Calculated properties

| Crystal | Symmetry | Theory | Result |
|---|---|---|---|
| CuRhLa | #187 | DFT (r2SCAN) | imaginary dielectric function ε2 (interband only) at 0.5 eV 16; imaginary dielectric function ε2 (interband only) at 0.75 eV 20; imaginary dielectric function ε2 (interband only) at 1 eV 35; imaginary dielectric function ε2 (interband only) at 1.25 eV 23; imaginary dielectric function ε2 (interband only) at 1.5 eV 25; imaginary dielectric function ε2 (interband only) at 2 eV 26 |
| AlPd8Mg2 | #12 | DFT (r2SCAN) | imaginary dielectric function ε2 (interband only) at 0.5 eV 64; imaginary dielectric function ε2 (interband only) at 0.75 eV 47; imaginary dielectric function ε2 (interband only) at 1 eV 40; imaginary dielectric function ε2 (interband only) at 1.25 eV 30; imaginary dielectric function ε2 (interband only) at 1.5 eV 25; imaginary dielectric function ε2 (interband only) at 2 eV 18 |
| ErCdGa | P-62m | DFT (r2SCAN) | imaginary dielectric function ε2 (interband only) at 0.5 eV 22; imaginary dielectric function ε2 (interband only) at 0.75 eV 31; imaginary dielectric function ε2 (interband only) at 1 eV 41; imaginary dielectric function ε2 (interband only) at 1.25 eV 33; imaginary dielectric function ε2 (interband only) at 1.5 eV 30; imaginary dielectric function ε2 (interband only) at 2 eV 26 |
| Zr2Te3 | #148 | r2SCAN+rVV10 | imaginary dielectric function ε2 (interband only) at 3 eV 9.1; imaginary dielectric function ε2 (interband only) at 5 eV 10 |
| Co2BaAsP | #107 | DFT (r2SCAN) | imaginary dielectric function ε2 (interband only) at 0.5 eV 22; imaginary dielectric function ε2 (interband only) at 0.75 eV 20; imaginary dielectric function ε2 (interband only) at 1 eV 15; imaginary dielectric function ε2 (interband only) at 1.25 eV 15; imaginary dielectric function ε2 (interband only) at 1.5 eV 13; imaginary dielectric function ε2 (interband only) at 2 eV 11 |
| Zn2NiMn | #139 | DFT (r2SCAN) | imaginary dielectric function ε2 (interband only) at 0.5 eV 17; imaginary dielectric function ε2 (interband only) at 0.75 eV 16; imaginary dielectric function ε2 (interband only) at 1 eV 15; imaginary dielectric function ε2 (interband only) at 1.25 eV 19; imaginary dielectric function ε2 (interband only) at 1.5 eV 19; imaginary dielectric function ε2 (interband only) at 2 eV 17 |
| Sr2Ir3AuGa4 | P-4m2 | DFT (r2SCAN) | imaginary dielectric function ε2 (interband only) at 0.5 eV 68; imaginary dielectric function ε2 (interband only) at 0.75 eV 65; imaginary dielectric function ε2 (interband only) at 1 eV 44; imaginary dielectric function ε2 (interband only) at 1.25 eV 27; imaginary dielectric function ε2 (interband only) at 1.5 eV 23; imaginary dielectric function ε2 (interband only) at 2 eV 17 |
| Au3Ag2Sr3 | #63 | DFT (r2SCAN) | imaginary dielectric function ε2 (interband only) at 0.5 eV 75; imaginary dielectric function ε2 (interband only) at 0.75 eV 47; imaginary dielectric function ε2 (interband only) at 1 eV 29; imaginary dielectric function ε2 (interband only) at 1.25 eV 24; imaginary dielectric function ε2 (interband only) at 1.5 eV 15; imaginary dielectric function ε2 (interband only) at 2 eV 14 |
| La2Mg3Cu2 | C2/m | DFT (r2SCAN) | imaginary dielectric function ε2 (interband only) at 3 eV 7.5; imaginary dielectric function ε2 (interband only) at 5 eV 5.3 |
| Y8AsTe4S3 | #166 | r2SCAN+rVV10 | imaginary dielectric function ε2 (interband only) at 3 eV 4.5; imaginary dielectric function ε2 (interband only) at 5 eV 8.1 |
| NdB6 | #221 | DFT (r2SCAN) | imaginary dielectric function ε2 (interband only) at 3 eV 5.4; imaginary dielectric function ε2 (interband only) at 5 eV 9.0 |
| ZnCu2Sc | #194 | DFT (r2SCAN) | imaginary dielectric function ε2 (interband only) at 3 eV 14; imaginary dielectric function ε2 (interband only) at 5 eV 7.9 |
| HfPdIn5 | P4/mmm | DFT (r2SCAN) | imaginary dielectric function ε2 (interband only) at 0.5 eV 79; imaginary dielectric function ε2 (interband only) at 0.75 eV 46; imaginary dielectric function ε2 (interband only) at 1 eV 33; imaginary dielectric function ε2 (interband only) at 1.25 eV 27; imaginary dielectric function ε2 (interband only) at 1.5 eV 26; imaginary dielectric function ε2 (interband only) at 2 eV 24 |
| Al3Pt4Sr2 | #64 | DFT (r2SCAN) | imaginary dielectric function ε2 (interband only) at 3 eV 9.7; imaginary dielectric function ε2 (interband only) at 5 eV 5.4 |
| Au3Pt2Sc3 | #189 | DFT (r2SCAN) | imaginary dielectric function ε2 (interband only) at 3 eV 10; imaginary dielectric function ε2 (interband only) at 5 eV 9.3 |
| Au4NbTa | #65 | DFT (r2SCAN) | imaginary dielectric function ε2 (interband only) at 3 eV 10; imaginary dielectric function ε2 (interband only) at 5 eV 10 |
| In4Pt3Ba | #166 | DFT (r2SCAN) | imaginary dielectric function ε2 (interband only) at 0.5 eV 73; imaginary dielectric function ε2 (interband only) at 0.75 eV 39; imaginary dielectric function ε2 (interband only) at 1 eV 26; imaginary dielectric function ε2 (interband only) at 1.25 eV 26; imaginary dielectric function ε2 (interband only) at 1.5 eV 31; imaginary dielectric function ε2 (interband only) at 2 eV 17 |
| GaZn2AuBa | #107 | DFT (r2SCAN) | imaginary dielectric function ε2 (interband only) at 0.5 eV 20; imaginary dielectric function ε2 (interband only) at 0.75 eV 31; imaginary dielectric function ε2 (interband only) at 1 eV 39; imaginary dielectric function ε2 (interband only) at 1.25 eV 44; imaginary dielectric function ε2 (interband only) at 1.5 eV 31; imaginary dielectric function ε2 (interband only) at 2 eV 26 |
| GaPt5Mg | #123 | DFT (r2SCAN) | imaginary dielectric function ε2 (interband only) at 0.5 eV 51; imaginary dielectric function ε2 (interband only) at 0.75 eV 63; imaginary dielectric function ε2 (interband only) at 1 eV 40; imaginary dielectric function ε2 (interband only) at 1.25 eV 26; imaginary dielectric function ε2 (interband only) at 1.5 eV 24; imaginary dielectric function ε2 (interband only) at 2 eV 20 |
| Rh6BaSi4 | #187 | DFT (r2SCAN) | imaginary dielectric function ε2 (interband only) at 0.5 eV 27; imaginary dielectric function ε2 (interband only) at 0.75 eV 34; imaginary dielectric function ε2 (interband only) at 1 eV 34; imaginary dielectric function ε2 (interband only) at 1.25 eV 28; imaginary dielectric function ε2 (interband only) at 1.5 eV 25; imaginary dielectric function ε2 (interband only) at 2 eV 26 |
| AuNiBaP | #129 | DFT (r2SCAN) | imaginary dielectric function ε2 (interband only) at 0.5 eV 49; imaginary dielectric function ε2 (interband only) at 0.75 eV 33; imaginary dielectric function ε2 (interband only) at 1 eV 13; imaginary dielectric function ε2 (interband only) at 1.25 eV 13; imaginary dielectric function ε2 (interband only) at 1.5 eV 12; imaginary dielectric function ε2 (interband only) at 2 eV 8.9 |
| Au3Pd4Mg | #139 | DFT (r2SCAN) | imaginary dielectric function ε2 (interband only) at 0.5 eV 88; imaginary dielectric function ε2 (interband only) at 0.75 eV 62; imaginary dielectric function ε2 (interband only) at 1 eV 34; imaginary dielectric function ε2 (interband only) at 1.25 eV 25; imaginary dielectric function ε2 (interband only) at 1.5 eV 20; imaginary dielectric function ε2 (interband only) at 2 eV 16 |
| Al4PtIr3Y2 | #115 | DFT (r2SCAN) | imaginary dielectric function ε2 (interband only) at 0.5 eV 76; imaginary dielectric function ε2 (interband only) at 0.75 eV 37; imaginary dielectric function ε2 (interband only) at 1 eV 29; imaginary dielectric function ε2 (interband only) at 1.25 eV 22; imaginary dielectric function ε2 (interband only) at 1.5 eV 22; imaginary dielectric function ε2 (interband only) at 2 eV 18 |
| IrSc2Si2 | #127 | DFT (r2SCAN) | imaginary dielectric function ε2 (interband only) at 0.5 eV 33; imaginary dielectric function ε2 (interband only) at 0.75 eV 23; imaginary dielectric function ε2 (interband only) at 1 eV 15; imaginary dielectric function ε2 (interband only) at 1.25 eV 12; imaginary dielectric function ε2 (interband only) at 1.5 eV 11; imaginary dielectric function ε2 (interband only) at 2 eV 15 |
| La2IrCu | Amm2 | DFT (r2SCAN) | imaginary dielectric function ε2 (interband only) at 3 eV 15; imaginary dielectric function ε2 (interband only) at 5 eV 8.3 |
| W11V5 | #123 | DFT (r2SCAN) | imaginary dielectric function ε2 (interband only) at 0.5 eV 43; imaginary dielectric function ε2 (interband only) at 0.75 eV 32; imaginary dielectric function ε2 (interband only) at 1 eV 32; imaginary dielectric function ε2 (interband only) at 1.25 eV 34; imaginary dielectric function ε2 (interband only) at 1.5 eV 30; imaginary dielectric function ε2 (interband only) at 2 eV 24 |
| KPd2Bi2 | C2/m | r2SCAN+rVV10 | imaginary dielectric function ε2 (interband only) at 3 eV 6.9; imaginary dielectric function ε2 (interband only) at 5 eV 7.3 |
| Au2AgSr5 | #140 | DFT (r2SCAN) | imaginary dielectric function ε2 (interband only) at 0.5 eV 61; imaginary dielectric function ε2 (interband only) at 0.75 eV 43; imaginary dielectric function ε2 (interband only) at 1 eV 39; imaginary dielectric function ε2 (interband only) at 1.25 eV 27; imaginary dielectric function ε2 (interband only) at 1.5 eV 19; imaginary dielectric function ε2 (interband only) at 2 eV 8.6 |
| Ni21InB20 | Pm-3m | DFT (r2SCAN) | imaginary dielectric function ε2 (interband only) at 3 eV 10; imaginary dielectric function ε2 (interband only) at 5 eV 8.5 |
| La8Ge3Se4S | #166 | r2SCAN+rVV10 | imaginary dielectric function ε2 (interband only) at 0.5 eV 3.6; imaginary dielectric function ε2 (interband only) at 0.75 eV 2.8; imaginary dielectric function ε2 (interband only) at 1 eV 5.2; imaginary dielectric function ε2 (interband only) at 1.25 eV 8.3; imaginary dielectric function ε2 (interband only) at 1.5 eV 8.8; imaginary dielectric function ε2 (interband only) at 2 eV 7.2 |
| Pt3Pd6CaSr2 | #166 | DFT (r2SCAN) | imaginary dielectric function ε2 (interband only) at 3 eV 9.8; imaginary dielectric function ε2 (interband only) at 5 eV 5.1 |
| Ba2NaO | #67 | r2SCAN+rVV10 | imaginary dielectric function ε2 (interband only) at 3 eV 0.90; imaginary dielectric function ε2 (interband only) at 5 eV 1.5 |